Computed values

[PBE+D3] cubic CsPbBr3: electron effective mass m* = 0.21 m₀
[HSE06] Pb2TiVS6 (Pmm2): magnetic moment = 0.10 μB per atom
[PBEsol] Ba2FeNbO6 (P4/mmm), +1% uniaxial strain along [100] (remark: not the ground state): magnetic moment = 0.39 μB per atom
[PBEsol] GeBiSbTe4, nanosheet: IP = 5.12 eV
[r2SCAN0] ordered ScIn0.5Al0.5O3 (P-6m2), on the lattice of Sc2GaAlO6: computed direct gap Eg,dir = 5.972 eV
[PBE+D3(BJ)] Cu2CdSnO4 (C2/m): cell volume per atom = 14.5 Å³/atom
[LDA] ordered PtSi0.5Ge0.5 (Pmc21): N(E) within ~0.2 eV of EF = 0.234 states/eV per atom
[MACE-MPA-0 (machine-learned potential)] ZrTa3WC5 (Cm): min. optical phonon freq. at Γ (imag. as negative) = 57.57 cm⁻¹
[PET-OMat-S (machine-learned potential)] ordered Ga0.25Al0.75N (P-43m), +0.8% biaxial strain in the (001) plane: cell volume per atom = 11.0 Å³/atom
[MACE-MPA-0 (machine-learned potential)] CoTiO3 (R-3), +3% biaxial strain in the (10-10) plane: ΔE vs. the undeformed cell = 16.04 meV/atom, average in-plane normal stress (+ tensile, − compressive) = 7.981 GPa
[PET-OMAD-S (machine-learned potential)] ordered In0.5Ga0.5Te (P4/mmm): cell volume per atom = 26.9 Å³/atom
[PBE] BiTaSe4, nanosheet, +1% uniaxial strain in its plane, at right angles to a shortest lattice vector: in-plane lateral strain = -0.304 %